| Crystal | Symmetry | System | Method | Remark | Relative enthalpy ΔH vs. the Cmcm polymorph [meV per atom] |
|---|---|---|---|---|---|
| orthorhombic SrRuO$_3$ | Imma, no. 74 | P = 5 GPa | r²SCAN+rVV10 | doubtful: it includes the strain energy of another functional's geometry | -82.95 |